Simulation summary

compound & case & theory & remark & C_Q (e²qQ/h) of ⁷¹Ga [MHz] & η (EFG) \\
\hline
amorphous InGaZnO4 of low density (4.75 g/cm³) & Ga atom (bonded to 4 O; 3.46 Å from the defect) at interstitial H (charge -1; as a hydroxyl; nearest metals Zn at 2.3 Å, Ga at 2.3 Å, In at 2.6 Å, In at 2.8 Å and In at 2.8 Å) & r²SCAN & such values missed their lab check; a learned potential made the glass; it may ionize in a larger cell; metals trap two of the electrons, and in HSE06 such forms are almost never as stable as charge +1; includes a lasting rearrangement of the glass & 25.7 & 0.31 \\